Computed values

1. scandium indium gallium nitride ScIn2GaN4 in Cmmm, (001)-plane biaxial strain: +2.4%: PBE (remark: doubtful: the gap is so narrow that the bands may be inverted) CBM effective mass 0.09 m0
2. barium strontium titanium oxide BaSrTi2O6 in P4/mmm, lattice fixed to that of BaSrHf2O6: LDA+U CBM effective mass 0.67 m0
3. ilmenite-type MgSnO3 in R-3, (0001)-plane biaxial strain: -1.5%: GLLB-SC CBM effective mass 0.38 m0
4. GeSiO4 in P21/c, +2% strain along [001], no Poisson relaxation: PBEsol CBM effective mass 0.32 m0
5. tungsten molybdenum selenide WMoSe4 in P-6m2, (0001)-plane biaxial strain: +1.6%: GFN1-xTB (tight binding) CBM effective mass 0.96 m0
6. YAl2N3 in P-3m1: LDA CBM effective mass 0.34 m0
7. Y6ScInN8 in P2/m, +1% biaxial strain in the (001) plane: PBE+rVV10L CBM effective mass 0.24 m0
8. SnGe3SeTe3 in Cm, +2% biaxial strain in the (001) plane: AM05 CBM effective mass 0.19 m0
9. titanium zirconium sulfide TiZrS4 in P3m1, +1.5% strain along [11-20], no Poisson relaxation: GLLB-SC (remark: doubtful) CBM effective mass 1.04 m0
10. Cd2Zn3Se4Te in Imm2, under biaxial strain of +3% in the (001) plane, other dimensions fixed: revPBE CBM effective mass 0.06 m0
11. LuPb2SbO6 in P4/mmm: r²SCAN CBM effective mass 0.42 m0
12. cesium bromide CsBr in Fm-3m, lattice fixed to that of CsCl: PBE+D3 CBM effective mass 0.37 m0
13. PbCd3Se2Te2 in Cm: PBE+D3(BJ) CBM effective mass 0.23 m0
14. BaSrW2O8 in I-4: LDA (remark: doubtful) CBM effective mass 1.88 m0
15. Cu3TeS3Cl in R3m, (0001)-plane biaxial strain: +1%: WC (remark: doubtful) CBM effective mass 0.35 m0
16. In3GaSe4 in P3m1: PBE+D3 CBM effective mass 0.07 m0
17. monoclinic GaAlO3 in C2/m: PBEsol CBM effective mass 0.31 m0
18. SnGeSe2, 2D sheet, +1% equibiaxial in-plane strain: PBE CBM effective mass 0.20 m0
19. La2Se3 in R-3m: PBE+D3(BJ) CBM effective mass 0.96 m0
20. aluminum molybdenum oxide Al6MoO12 in R-3: LDA (remark: doubtful) CBM effective mass 6.02 m0
21. MnAl2Te4 in I-42m, +1.8% shear strain between [001] and [100]: PBE CBM effective mass 0.70 m0
22. scandium aluminum nitride Sc4Al3N7 in R-3m, (0001)-plane biaxial strain: -3%: r²SCAN CBM effective mass 0.37 m0
23. rhodochrosite (MnCO3) in R-3c, -1.5% biaxial strain in the (10-10) plane: r²SCAN CBM effective mass 1.31 m0
24. hafnium platinum sulfide HfPtS4 in P2/m, ε_[001] = -0.8%, uniaxial: LDA CBM effective mass 0.43 m0
25. ZnSnBr6, sheet, +2% biaxial strain in its plane: PW91 CBM effective mass 1.07 m0
26. barium silver oxide BaAg2O2 in I41/amd, (110)-plane biaxial strain: +0.5%: PBEsol (remark: doubtful: the differences between the cells may be largely numerical noise or rounding) CBM effective mass 0.93 m0
27. Mg2GeSiN4 in P21: PBE+D3 CBM effective mass 0.30 m0
28. LiMgAlF6 in P-31c: LDA CBM effective mass 0.56 m0
29. scandium gallium aluminum nitride ScGaAlN3 in I4mm, (001)-plane biaxial strain: -1%: PBEsol (remark: doubtful) CBM effective mass 0.22 m0
30. magnesium zinc telluride MgZn2Te3 in Imm2: mBJ CBM effective mass 0.19 m0
31. CaTaSbO6 in F-43m: PBEsol CBM effective mass 0.37 m0
32. SnSi7C8 in R3m: PBEsol CBM effective mass 0.46 m0